DFT results

Compound; System; Functional; Remark; Energy change from the bare film (per pair of charges put on the faces, taking up H2O, negative if favorable) [eV]
free-standing (011) slab of polar orthorhombic (Pca21) Hf0.5Zr0.5O2 with 8 cation layers; c as the polar axis, Hf layers alternating with Zr layers, 37 Å² surface cell with 1 H⁺ bound to the negative side and 1 OH⁻ to the positive side; r2SCAN on r2SCAN+rVV10 geometries; "not checked against measurements; the bare film is only metastable"; -2.823